formula	case	functional	remark	harmonic wavenumber [cm^-1]
clean Si(001)-2×1	band of the symmetric Si-H stretch of SiH3 bonded to Sn (one mode per cell) at the reacting site after the step SiH4(g) → SiH3* + H* (at the two atoms of one dimer (bare Si and bare Sn)), 2.4 nm² cell	PBEsol	the product may have lower forms	2135
α-quartz SiO<sub>2</sub>	complex of interstitial potassium and a boron substitutional on silicon, charge 0, C1 symmetry, local vibrational mode: the highest of 2, in a phonon gap	PBEsol at r²SCAN's lattice	its lab check passed, but had no case like this; the structure may be metastable in r2SCAN	950